{"formula": "GeSeTe", "sg": "P3m1, #156", "case": "sheet, 1L", "xc": "DFT-LDA", "cleavage energy [J/m²]": 0.30}
{"formula": "Ta3NbNi2Si4", "sg": "Cm", "xc": "RPA@r²SCAN", "energy of mixing from Nb2NiSi2 and Ta2NiSi2 in the Immm structure [meV/atom]": 7.084}